First-principles data

monoclinic Ta2Nb2AsP3 (Cm), 1/1 superlattice by MACE-MPA-0 (machine-learned potential) → elastic Debye temperature 467.8 K